Computed values

Calculations on Ta2Mn (space group I4/mmm) with HSE06 yield a near-Fermi-level density of states (DOS, window half-width ≈ 0.2 eV) of 0.260 states/eV per atom, a Fermi-surface average of vF of 7.755 10⁵ m/s, a GH of 137.1 GPa, an aggregate Young's modulus Y (VRH) of 344.8 GPa, an elastic constant C11 of 452.5 GPa and an elastic constant C12 of 111.2 GPa.